reaction 1/4 [CuCl]4(g) + 1/4 B2H6(g) → Cu(s) + 1/2 BHCl2(g) + 1/2 H2(g) / ωB97M(2) with measured sublimation enthalpies (remark: the same calculation in ωB97M-V missed its lab check) / reaction enthalpy ΔH at T = 298 K -0.18 eV
the reaction 2 WOCl4(g) + 3 H2(g) → W(s) + WO2Cl2(g) + 6 HCl(g) / ωB97M(2) with measured sublimation enthalpies (remark: the same calculation in ωB97M-V missed its lab check) / reaction enthalpy ΔH at T = 298 K 1.19 eV
reaction Ir(hfac)(CO)2(g) + 1/2 SiH4(g) → Ir(s) + 1/2 SiH3OC(CF3)(CHC(CF3)(O))(g) + 1/2 Hhfac(g) + 2 CO(g), Hhfac: hexafluoroacetylacetone (enol), hfac: hexafluoroacetylacetonate / ωB97M(2) with measured sublimation enthalpies (remark: the same calculation in ωB97M-V missed its lab check) / reaction enthalpy ΔH at T = 298 K 1.06 eV
reaction Cu(hfac)(vtms)(g) + 7/2 [AlH(CH3)2]2(g) → CuAl2(s) + Al(hfac)(CH3)2(g) + 4 Al(CH3)3(g) + vtms(g) + 7/2 H2(g), hfac: hexafluoroacetylacetonate, vtms: vinyltrimethylsilane, SiC5H12 / ωB97M-V with measured sublimation enthalpies and rev-vdW-DF2's formation energy of the solid (remark: this method missed its lab check) / reaction enthalpy ΔH at T = 298 K -0.39 eV
overall reaction 5 TiF4(g) + 13 SiH3N(CH3)2(g) → Ti5Si3(s) + 13 CH3NCH2(g) + 10 SiF2(g) + 26 H2(g) / ωB97M-V with measured sublimation enthalpies and rev-vdW-DF2's formation energy of the solid (remark: this method missed its lab check) / reaction enthalpy ΔH at T = 298 K 24.17 eV
reaction Sc(MeCp)3(g) + 1/3 Si3H8(g) → ScSi(s) + 3 cyclo[C(CH2)CHCHCHCH](g) + 17/6 H2(g) / ωB97M-V with measured sublimation enthalpies and rev-vdW-DF2's formation energy of the solid (remark: this method missed its lab check) / reaction enthalpy ΔH at T = 298 K 5.25 eV
the reaction 2 MoOCl4(g) + 2/3 Si3H8(g) → MoSi2(s) + MoO2Cl2(g) + 3 Cl2(g) + 8/3 H2(g) / ωB97M-V with measured sublimation enthalpies and rev-vdW-DF2's formation energy of the solid (remark: this method missed its lab check) / reaction enthalpy ΔH at T = 298 K 2.55 eV
reaction Rh(MeCp)(chd)(g) + 12 O2(g) → Rh(s) + 12 CO2(g) + 15/2 H2(g), chd: 1,3-cyclohexadiene / ωB97M-V with measured sublimation enthalpies (remark: this method missed its lab check) / reaction enthalpy ΔH at T = 298 K -50.11 eV
reaction Cu(hfac)2(g) + 5/2 [AlH(CH3)2]3(g) → CuAl(s) + Al(hfac)(CH3)2(g) + 11/2 AlH2(CH3)(g) + 7/2 CH3CCH(g) + 2 CO(g) + 6 HF(g), hfac: hexafluoroacetylacetonate / ωB97M-V with measured sublimation enthalpies and rev-vdW-DF2's formation energy of the solid (remark: this method missed its lab check) / reaction enthalpy ΔH at T = 298 K 11.01 eV
reaction Ni(iPr-amd)2(g) + 4 AlH3(N(CH3)3)(g) → NiAl3(s) + AlH2(iPr-amd)(g) + 4 N(CH3)3(g) + 2 CH3CHCH2(g) + CH3CN(g) + 9/2 H2(g) + NH3(g), iPr-amd: N,N'-diisopropylacetamidinate / ωB97M-V with measured sublimation enthalpies and rev-vdW-DF2's formation energy of the solid (remark: this method missed its lab check) / reaction enthalpy ΔH at T = 298 K -1.27 eV
reaction Ni(acac)2(g) + 1/3 Si3H8(g) → NiSi(s) + 2 Hacac(g) + 1/3 H2(g), Hacac: acetylacetone (enol), acac: acetylacetonate / ωB97M(2) with measured sublimation enthalpies and rev-vdW-DF2's formation energy of the solid (remark: the same calculation in ωB97M-V missed its lab check) / reaction enthalpy ΔH at T = 298 K -1.23 eV
the reaction Ru(C6H6)(chd)(g) + 6 Al(C2H5)3(g) → RuAl6(s) + 2 C6H6(g) + 9 C2H4(g) + 9 C2H6(g) + H2(g), chd: 1,3-cyclohexadiene / CCSD(T) with measured sublimation enthalpies and rev-vdW-DF2's formation energy of the solid / reaction enthalpy ΔH at T = 298 K -2.26 eV
the reaction Sc(N(CH3)2)3(g) + 3/2 [AlI3]2(g) + 3 H2(g) → Al3Sc(s) + 3 HCN(g) + 3 CH4(g) + 9 HI(g) / CCSD(T) with measured sublimation enthalpies and rev-vdW-DF2's formation energy of the solid / reaction enthalpy ΔH at T = 298 K 11.66 eV
reaction CoCp2(g) + CH3OH(g) → Co(s) + 2 CpH(g) + HCHO(g) / ωB97M(2) with measured sublimation enthalpies (remark: the same calculation in ωB97M-V missed its lab check) / reaction enthalpy ΔH at T = 298 K 1.94 eV
the reaction 3 MoF6(g) + 7 SiH3CH3(g) → Mo3Si(s) + 6 SiF3CH3(g) + 21/2 H2(g) + CH3(g) / CCSD(T) with measured sublimation enthalpies and rev-vdW-DF2's formation energy of the solid / reaction enthalpy ΔH at T = 298 K -28.61 eV
the reaction Ti(CH3)Cl3(g) + 2 SiH3N(CH3)2(g) → TiSi2(s) + 2 CH3NCH2(g) + 2 H2(g) + CH4(g) + 3 HCl(g) / ωB97M(2) with measured sublimation enthalpies and rev-vdW-DF2's formation energy of the solid (remark: the same calculation in ωB97M-V missed its lab check) / reaction enthalpy ΔH at T = 298 K 3.16 eV
the reaction Co(Me-amd)2(g) + 6 SiH2Cl2(g) → CoSi2(s) + 4 SiHCl3(g) + 2 C2H2(g) + 4 HCN(g) + 9 H2(g), Me-amd: N,N'-dimethylacetamidinate / ωB97M-V with measured sublimation enthalpies and rev-vdW-DF2's formation energy of the solid (remark: this method missed its lab check) / reaction enthalpy ΔH at T = 298 K 7.43 eV
reaction Ru(acac)3(g) + 4 Al(CH3CH(CH2)CH3)3(g) → RuAl(s) + 3 Al(CH3CH(CH2)CH3)2(acac)(g) + 6 CH3C(CH2)CH3(g) + 3 H2(g), acac: acetylacetonate / ωB97M-V with measured sublimation enthalpies and rev-vdW-DF2's formation energy of the solid (remark: this method missed its lab check) / reaction enthalpy ΔH at T = 298 K -4.88 eV